{"compound": "N adlayer on the Si-terminated NbSi2(10-12) surface", "system": "1.53 nm² cell", "method": "optB88-vdW//rev-vdW-DF2", "remark": "not checked against measurements; the surface itself rearranges", "mean formation energy per adsorbate (2.0 per nm², against N2(g)) [eV]": -1.26, "mean formation energy per adsorbate (3.9 per nm², against N2(g)) [eV]": -1.17, "mean formation energy per adsorbate (5.9 per nm², against N2(g)) [eV]": -1.09, "mean formation energy per adsorbate (11.7 per nm², against N2(g)) [eV]": -0.89}
{"compound": "an adlayer of dmpd on Ru(0001)", "system": "1.02 nm² cell, dmpd: 2,4-dimethylpentadienyl", "method": "RPBE//rev-vdW-DF2", "remark": "not checked against measurements", "mean formation energy per adsorbate (1.0 per nm², against CH4(g) and H2(g)) [eV]": 6.97, "mean formation energy per adsorbate (2.0 per nm², against CH4(g) and H2(g)) [eV]": 7.53, "mean formation energy per adsorbate (2.9 per nm², against CH4(g) and H2(g)) [eV]": 8.58, "mean formation energy per adsorbate (3.9 per nm², against CH4(g) and H2(g)) [eV]": 8.67}